Computed values

When the vacancy-type Frank partial dislocation in CdTe (space group F-43m) (1/3⟨111⟩ partial dislocation, line along ⟨110⟩, fault in the (111) plane, core configuration of lowest energy found, periodic dipoles with 22 Å between cores) is calculated with r2SCAN (remark: not checked against measurements), the θ_min at the Cd core is 60 degrees, the θ_max at the Cd core is 146 degrees, the (ΔV/V_bulk)_min of the atomic Voronoi cells at the Cd core is -10.4 % and the maximum Voronoi volumetric strain of an atom at the Cd core, relative to bulk is 19.9 %.
When the 90° partial dislocation of Shockley type in ZnSe (space group F-43m) (b = 1/6⟨112⟩, ξ ∥ ⟨110⟩, (111) glide plane, most favourable core geometry identified, periodic array of dipoles with cores spaced 19 Å) is calculated with r2SCAN (remark: not checked against measurements), the θ_min at the Se core is 97 degrees, the θ_max at the Se core is 121 degrees, the (ΔV/V_bulk)_min of the atomic Voronoi cells at the Se core is -3.2 % and the maximum Voronoi volumetric strain of an atom at the Se core, relative to bulk is 7.3 %.